DFT results

[r²SCAN+rVV10] S3 Ta2 [P2_1/m]: bulk modulus B0 = 106 GPa